Simulation summary

WTiO4 in Cmmm, (0 1 0) face, slab thickness = 13.7 Å by DFT-PBE (remark: doubtful: it includes the strain energy of another functional's geometry) -> E_surf 0.70 J/m2
Mg4GeSiO8 in Ima2, neutral vacancy on the Mg sublattice (VMg) (site 3 of 4), 28-site supercell, all Δμ = 0 relative to the elemental phases by DFT (LDA) (remark: doubtful: it includes the strain energy of another functional's geometry) -> formation enthalpy 9.31 eV
IrO2 in P42/mnm, (100) surface, 6.7 Å film by DFT-PBE -> electronic density of states near the Fermi level (within about 0.2 eV) 0.784 states/eV per atom
Cu2GaBS4 in I-4, (1 0 0) face, slab thickness = 12.7 Å by DFT-PBE (remark: doubtful: it includes the strain energy of another functional's geometry) -> E_surf 0.96 J/m2